First-principles data

| crystal | symmetry | theory | remark | result |
|---|---|---|---|---|
| GeSSe | No. 156 | r2SCAN+D3(BJ) | doubtful | hole mass (harmonic mean over directions) 0.513 m_e |
| otavite (CdCO3) | No. 167 | DFT (PBEsol) | - | hole mass (harmonic mean over directions) 1.641 m_e; shear modulus (Hill average) 35.05 GPa; Young's modulus (Hill average) 94.47 GPa; elastic constant C11 189.6 GPa; elastic constant C12 99.27 GPa |